With rVV10, we obtain for C4S6 [P2_1/c] (pressure: 3 GPa) a hole effective mass mh* harmonically averaged over directions of 0.946 m_0. With TASK, we obtain for ordered In0.2Ga0.8P0.8Sb0.2 [R3m] a hole effective mass mh* harmonically averaged over directions of 0.207 m_0. With GGA-PBEsol, we obtain for bismuth niobate (BiNbO4) [Cmc2_1] ((001) biaxial strain, ε = -0.75%) a hole effective mass mh* harmonically averaged over directions of 1.499 m_0, an elastic strain energy of 1.349 meV/atom and a mean biaxial stress (tension positive) of -1.793 GPa. With r2SCAN+D3(BJ), we obtain for orthorhombic mercury(II) oxide (remark: doubtful) a hole effective mass mh* harmonically averaged over directions of 1.244 m_0.